Computed values

According to HSE06, Mo15Sn2Se19 (R-3c) (-2% biaxial strain in the (0001) plane) has a strain energy of 3.582 meV/atom and an average in-plane stress (tensile positive) of -1.291 GPa.
At the HSE06 level, triclinic SnPbCd2Br4I4 (P-1) (ε_biax = +2.25% in the (100) plane) shows a computed energy band gap of 2.87 eV.
At the SevenNet-0 (machine-learned potential) level, tetragonal Cr2Ir3Cu (P4/mmm) shows a VRH shear modulus G of 56.71 GPa, a VRH Young's modulus of 157.4 GPa, an elastic constant C11 of 359.9 GPa, an elastic constant C12 of 187.1 GPa, an elastic constant C13 of 216.3 GPa and an elastic constant C33 of 225.1 GPa.
At the SOGGA11-X level, AtIBr2 (Cmc21) shows a computed energy band gap of 2.92 eV.
At the r2SCAN level, tetragonal ZrGaCd2 (I4/mmm) shows a volume per atom of 20.3 A^3/atom.
According to optB88-vdW, Pd2In3 (P63/mmc) (remark: doubtful) has a DOS near EF (about ±0.2 eV) of 0.474 states/eV per atom.
At the HSE06 level, trigonal BaFeRhO6 (P312) (under an applied pressure of 4.5 GPa) (remark: doubtful) shows a magnetic moment per atom of 0.11 μ_B/atom.
At the PBEsol level, orthorhombic BaAu4Se3 (Cmcm) shows a ΔEf of -0.44 eV/atom.
At the r2SCAN level, rhombohedral NbV2C2 (R-3m) (same cell size and shape as HfV2C2) shows a DOS near EF (about ±0.2 eV) of 0.536 states/eV per atom.
At the r²SCAN+D3(BJ) level, triclinic C9H7N3OSe (P-1) (remark: doubtful) shows an average electron effective mass of 5.11 m_0.
According to rVV10, rhombohedral C6H18Cr2N12 (R-3) (under an applied pressure of 1 GPa) (remark: doubtful) has an average electron effective mass of 4.28 m_0.
According to PBEsol, orthorhombic TaTiIr10 (Pmmm) ((001)-plane biaxial strain: +2%, cell clamped out of plane) has a DOS near EF (about ±0.4 eV) of 0.795 states/eV per atom, a strain energy of 25.97 meV/atom and an average in-plane stress (tensile positive) of 14.44 GPa.
According to MACE-MPA-0 (machine-learned potential), tetragonal MgZnO2 (I-42d) (ε_biax = +0.75% in the (001) plane) has a strain energy of 0.474 meV/atom and an average in-plane stress (tensile positive) of 0.818 GPa.
At the PBEsol0 level, trigonal In4Al2PSb5 (P3m1) shows a computed energy band gap of 0.56 eV.
According to r2SCAN, cubic Ti (Pm-3n) has a DOS near EF (about ±0.2 eV) of 1.442 states/eV per atom, a spin polarization near the Fermi level of -31.74 % and a maximum local spin moment of 0.794 μB.
According to TM, cubic ScNi2Cd (Fm-3m) has a volume per atom of 14.8 A^3/atom.